When monoclinic HfO₂ (P21/c) alloyed with Sc and P at 3.12% and 3.12% of the metal sites, respectively (zero external stress, random alloy modelled by one Hf₃₀ScPO₆₄ SQS) is calculated with r2SCAN+rVV10, the mean Born effective charge of Sc is 3.93 e, the mean Born effective charge of Hf is 5.11 e, the mean Born effective charge of P is 3.90 e and the mean Born effective charge of O is -2.52 e.